A Fe-on-Sn substitution (Fe_{Sn}) in SnPtSe₄ [P3̄m1] (1 in every 4 substituted) was studied in LDA (remark: doubtful: it includes the strain energy of another functional's geometry), where its ΔE_sub equals -0.27 eV.
A P-on-S substitution (P_{S}) (next to 3 Be and 1 Zn) in BeZnS₂ [P3m1] (-3% (0001) epitaxial strain, dopant fraction 1/18) was studied in PBEsol (remark: doubtful: it includes the strain energy of another functional's geometry), where its ΔE_sub equals 2.65 eV.
Within PBEsol+D3(BJ), an I-on-Te substitution (I_{Te}) in potassium telluride [Fm3̄m] (1 in every 8 substituted) (remark: doubtful: it includes the strain energy of another functional's geometry) is found to have a ΔE_sub of 0.15 eV.
A Zn-on-Cd substitution (Zn_{Cd}) in CdHgSSe [R3m] (1 in every 7 substituted) was studied in PBEsol, where its ΔE_sub equals -0.27 eV.
O substituting for N (site 1 of 8) in GeSi5N8 [Pm] (1 in 24) was studied in PBE (remark: doubtful: it includes the strain energy of another functional's geometry), where its ΔE_sub equals 0.90 eV.
A Br-on-Se substitution (Br_{Se}) in TiSSe [P6̄m2] (1 in every 8 substituted) was studied in LDA (remark: doubtful: it includes the strain energy of another functional's geometry), where its ΔE_sub equals -1.07 eV.
Cu substituting for Mg in double perovskite Ba2MgWO6 [Fm-3m] (1 in 4) was studied in PBEsol, where its ΔE_sub equals 5.23 eV.
Within LAK, a Ge-on-Si substitution (Ge_{Si}) (6-fold site) in NbReSi [P31m] (1 in every 9 substituted) (remark: doubtful: it includes the strain energy of another functional's geometry) is found to have a ΔE_sub of 0.80 eV.
A S-on-Br substitution (S_{Br}) in SiPBr [Ima2] (1 in every 10 substituted) was studied in PBE+D3(BJ), where its ΔE_sub equals 0.36 eV.
Within PBEsol, a Zn-on-Ga substitution (Zn_{Ga}) in Cu₆GaSn [P6̄m2] (1 in every 6 substituted) is found to have a ΔE_sub of 0.20 eV.
Within PBE+D3(BJ), Sn substituting for In in LiInBr2I2 [P2/m] (1 in 4) is found to have a ΔE_sub of 0.63 eV.
Sr substituting for Ba in BaTiO3 [Pm] (1 in 6) was studied in MACE-MPA-0 (machine-learned potential), where its ΔE_sub equals -0.25 eV.
Within PBE, Cd substituting for Sc (site 2 of 3) in ScYN2 [P3m1] (1 in 9) is found to have a ΔE_sub of 5.79 eV.
Nb substituting for Re in WReO6 [P4/mmm] (1 in 4) was studied in PET-MAD-S 1.6 (machine-learned potential), where its ΔE_sub equals -3.14 eV.
Within r2SCAN+D3(BJ)-ATM, a Ga-on-Ge substitution (Ga_{Ge}) in Cr3Si-type V₃Ge (1 in every 8 substituted) is found to have a ΔE_sub of 0.74 eV.
Zr substituting for Sc (site 3 of 3) in Sc3InGaN5 [Cm] (1 in 9) was studied in LAK (remark: doubtful: it includes the strain energy of another functional's geometry), where its ΔE_sub equals 0.87 eV.
Within PBE, As substituting for Si (site 1 of 2) in Sr3LaSi8 [R32] (1 in 16) is found to have a ΔE_sub of -0.25 eV.
Within r2SCAN+SOC, a Zr-on-Y substitution (Zr_{Y}) in YScCo₄B₄ [P4/mmm] (1 in every 4 substituted) (remark: doubtful: it includes the strain energy of another functional's geometry) is found to have a ΔE_sub of 0.21 eV.
V substituting for Nb in TaNbC2 [R-3m] (1 in 7) was studied in r²SCAN, where its ΔE_sub equals 0.46 eV.
Bi at a substitutional site (Bi_{Si}) in c-silicon (1 in every 54 substituted) was studied in rev-vdW-DF2 (remark: doubtful: it includes the strain energy of another functional's geometry), where its ΔE_sub equals 1.74 eV.
Within PBEsol, I substituting for Se (next to 3 Sn) in a sheet of TiSn2Se6 (1 in 18) is found to have a ΔE_sub of -0.65 eV.
Pb substituting for In (site 1 of 4) in In4GaAlP6 [P1] (1 in 16) was studied in MACE-MPA-0 (machine-learned potential), where its ΔE_sub equals 1.33 eV.
A W-on-Ta substitution (W_{Ta}) in α-tantalum hemicarbide [P3̄m1] (1 in every 18 substituted) was studied in r²SCAN (remark: doubtful: it includes the strain energy of another functional's geometry), where its ΔE_sub equals 1.01 eV.
Within PET-MAD-S 1.6 (machine-learned potential), a B-on-C substitution (B_{C}) (next to 2 Hf and 4 Ta) in HfTa₃C₄ [Pm3̄m] (1 in every 16 substituted) is found to have a ΔE_sub of 0.32 eV.